Simulation summary

1. GeTa<sub>2</sub>O<sub>6</sub> (space group Cc): DFT-r2SCAN constant-volume specific heat (Cv, 298 K) 0.324 J/(g K)
2. BaFeF<sub>4</sub> (space group Cmc2<sub>1</sub>): r2SCAN+U constant-volume specific heat (Cv, 298 K) 0.499 J/(g K)
3. Pr<sub>2</sub>Mn<sub>2</sub>O<sub>3</sub>Se<sub>2</sub> (space group I4/mmm): DFT-r2SCAN constant-volume specific heat (Cv, 298 K) 0.333 J/(g K)
4. Cu2InAlTe4 (space group I-42m): r2SCAN+rVV10 constant-volume specific heat (Cv, 298 K) 0.244 J/(g K)